First-principles data

P substituting for Si at the C49-TiSi2(131)/Si(111) interface, 1.3×10¹⁴ per cm² / HSE (remark: the reference site may not be converged; an idealized interface; the same calculation in r2SCAN failed its lab check) / interface segregation energy E_seg with respect to bulk Si -1.30 eV / E_interface − E_bulk(C49-TiSi2) of the dopant -0.97 eV / transfer energy of the impurity from bulk Si to bulk C49-TiSi2 -0.32 eV
interfacial C occupying the N site in the HfN(111)/GaN(0001) junction, 2.85×10¹⁴ per cm² / HSE (remark: the reference site may not be converged; a lone dopant may differ; an idealized interface; the same calculation in r2SCAN failed its lab check on Si and Ge) / interfacial segregation energy relative to bulk GaN -2.28 eV / interfacial segregation energy relative to bulk HfN 0.32 eV / E(dopant in HfN) − E(dopant in GaN) -2.60 eV
C in place of Si at the interface of C49-TiSi2(131) on Si(111), 1.3×10¹⁴ per cm² / HSE (remark: another sort of site lies lower; an idealized interface; the same calculation in r2SCAN failed its lab check) / interface segregation energy E_seg with respect to bulk Si -0.61 eV / E_interface − E_bulk(C49-TiSi2) of the dopant -1.31 eV / transfer energy of the impurity from bulk Si to bulk C49-TiSi2 0.70 eV / change in n-type Schottky barrier height (doped − undoped) -0.05 eV
P_Ge or P_Si at the Ge/Si(001) interface, 1.69×10¹⁴ per cm² / HSE / interface segregation energy E_seg with respect to bulk Si 0.03 eV / interface segregation energy E_seg with respect to bulk Ge -0.28 eV / solute energy difference (germanium interior minus silicon interior) 0.31 eV
Ti5Si3(10-11)/Si(001) junction with Pt replacing Ti at the interface, 1.69×10¹⁴ per cm² / r²SCAN (remark: another sort of site lies lower; a nearly equal site gives another shift; the contact is strongly strained; an idealized interface; this method failed its lab check) / interfacial segregation energy relative to bulk Ti5Si3 -0.03 eV
NiSi2(001) contact to Si(001) with aluminum substituted for silicon at the interface, 0.84×10¹⁴ per cm² / r²SCAN (remark: the reference site may not be converged; an idealized interface; this method failed its lab check) / interface segregation energy E_seg with respect to bulk Si -1.68 eV / interfacial segregation energy relative to bulk NiSi2 0.14 eV
Pt in place of Au at the interface of Au(001) on GaAs(001), 1.56×10¹⁴ per cm² / r²SCAN (remark: an idealized interface; this method failed its lab check on Si and Ge) / interface segregation energy E_seg with respect to bulk Au -0.34 eV / change in n-type Schottky barrier height (doped − undoped) 0.03 eV
oxygen substituting for arsenic at the Ag(110)/GaAs(110) interface, 2.2×10¹⁴ per cm² / HSE (remark: an idealized interface; the same calculation in r2SCAN failed its lab check on Si and Ge) / interfacial segregation energy relative to bulk GaAs -1.45 eV / change in n-type Schottky barrier height (doped − undoped) -0.09 eV